Simulation summary

According to hybrid DFT (HSE06), a Mg substitutional on Si (Mg_Si) in 3C-SiC (F-43m, no. 216) has a r_min(Mg–C), charge state q = +1 of 2.13 Å, a Mg displacement from the ideal lattice site, charge state +1 of 0.00 Å, a r_min(Mg–C), charge state q = 0 of 2.04 Å, a Mg displacement from the ideal lattice site, charge state 0 of 0.02 Å, a r_min(Mg–C), charge state q = -1 of 2.06 Å and a Mg displacement from the ideal lattice site, charge state -1 of 0.03 Å.